DFT results

body-centered cubic Rb, pressure: 8 GPa | DFT (PBEsol) | density of states within about 0.2 eV of the Fermi level: 0.975 states/eV per atom | mean Fermi velocity: 5.275 10⁵ m/s | elastic constant C11: 22.51 GPa | elastic constant C12: 22.92 GPa | elastic constant C44: 7.80 GPa [experiment: Rb (cubic, Im-3m) at ambient pressure: C11 2.96 GPa (single crystal, 170 K), C12 2.5 GPa (single crystal, 170 K), C44 1.71 GPa (single crystal, 170 K)]
cubic Ag2 Pd1 Sn1 (Fm-3m, no. 225) | DFT-LDA | density of states within about 0.2 eV of the Fermi level: 0.342 states/eV per atom | mean Fermi velocity: 9.502 10⁵ m/s
kotulskite (PdTe) (P63/mmc), -0.75% biaxial strain in the (0001) plane | RPBE | density of states within about 0.2 eV of the Fermi level: 0.486 states/eV per atom | mean Fermi velocity: 6.002 10⁵ m/s
RhAl (P63/mmc) | WC | density of states within about 0.2 eV of the Fermi level: 0.660 states/eV per atom